Calculated properties

Formula  Symmetry  System  Method  CBM effective mass [mₑ]
hexagonal GaInSe2  P6_3mc, #186  2D sheet, 2L  PBE+D3(BJ)  0.14